Simulation summary

When bulk Sc3Rh (phase not stated) is measured, the band gap is 0 eV (a metal, no gap).
Task: estimate the HSE06 result for Sc3Rh(100) in Pnma (9.8 Å thick layer).
Answer: calculated band-gap energy 0.00 eV

Task: estimate the optB86b-vdW result for Ta4Ir(100) in I4/m (10.7 Å thick layer).
Answer: calculated band-gap energy 0.00 eV